* monoclinic HfO2 in P21/c, Sr on Hf's site next to Ta on Hf's site, charge -2, spin 1/2, about C1 symmetry, nucleus: Hf with 7 O at 2.04 to 2.25 Å, 3.54 Å from the atom with the most spin: DD-PBE0 on HSE06 geometries (remark: hardly checked against measurements for such a metal; the isotropic part lacks core polarization) isotropic hyperfine coupling constant of ¹⁷⁷Hf 6.36 MHz, dipolar ¹⁷⁷Hf hyperfine coupling constant T (A∥ = a<sub>iso</sub> + 2T) -0.25 MHz
* β-Si3N4 in P63/m, Hf on Si's site next to a vacancy of N, charge -2, spin 1/2, on the N site with 3 Si at a mean 1.74 Å, about Cs symmetry, nucleus: Hf with 3 N at 2.06 to 2.07 Å, part of the defect and with the most spin: r2SCAN on HSE06 geometries (remark: hardly checked against measurements for such a metal; the orbital term is left out, and may be large; the isotropic part lacks core polarization) isotropic hyperfine coupling constant of ¹⁷⁷Hf 4.13 MHz, dipolar ¹⁷⁷Hf hyperfine coupling constant T (A∥ = a<sub>iso</sub> + 2T) 14.9 MHz
* cubic diamond (C), substitutional hafnium (Hf<sub>C</sub>), charge -1, spin 1/2, about D2d symmetry, nucleus: Hf with 12 C at 1.92 to 2.60 Å, part of the defect and with the most spin: r2SCAN on HSE06 geometries (remark: hardly checked against measurements for such a metal; the orbital term is left out, and may be large; the isotropic part lacks core polarization) isotropic hyperfine coupling constant of ¹⁷⁷Hf -23.8 MHz, dipolar ¹⁷⁷Hf hyperfine coupling constant T (A∥ = a<sub>iso</sub> + 2T) -5.48 MHz
* ordered Hf<sub>0.5</sub>Zr<sub>0.5</sub>O<sub>2</sub> in Pc, No. 7, yttrium–nitrogen defect pair (Y<sub>Hf</sub>–N<sub>O</sub>), polar orthorhombic phase, Hf and Zr in alternate (001) planes, charge +3, spin 1/2, on the O site with 2 Hf and 1 Zr at a mean 2.11 Å, about C1 symmetry, nucleus: Hf with 7 O at 2.07 to 2.34 Å, 3.19 Å from the atom with the most spin: r2SCAN on HSE06 geometries (remark: the isotropic part lacks core polarization) isotropic hyperfine coupling constant of ¹⁷⁷Hf 22.8 MHz, dipolar ¹⁷⁷Hf hyperfine coupling constant T (A∥ = a<sub>iso</sub> + 2T) 2.82 MHz
* bixbyite Y<sub>2</sub>O<sub>3</sub>, nitrogen–hafnium defect pair (N<sub>O</sub>–Hf<sub>Y</sub>), charge +1, spin 1/2, on the Y site with 6 O at a mean 2.28 Å, about C1 symmetry, nucleus: Hf with 5 O at 2.10 to 2.18 Å and 1 N at 2.14 Å, part of the defect, 2.14 Å from the atom with the most spin: r2SCAN on HSE06 geometries (remark: the isotropic part lacks core polarization) isotropic hyperfine coupling constant of ¹⁷⁷Hf -33.8 MHz, dipolar ¹⁷⁷Hf hyperfine coupling constant T (A∥ = a<sub>iso</sub> + 2T) -0.68 MHz
* baddeleyite (ZrO<sub>2</sub>), hafnium–aluminum defect pair (Hf<sub>Zr</sub>–Al<sub>Zr</sub>), charge 0, spin 1/2, about C1 symmetry, nucleus: Hf with 7 O at 2.04 to 2.27 Å, part of the defect, 5.68 Å from the atom with the most spin: r2SCAN on HSE06 geometries (remark: a lower, rearranged state exists; the isotropic part lacks core polarization) isotropic hyperfine coupling constant of ¹⁷⁷Hf -0.14 MHz, dipolar ¹⁷⁷Hf hyperfine coupling constant T (A∥ = a<sub>iso</sub> + 2T) 0.02 MHz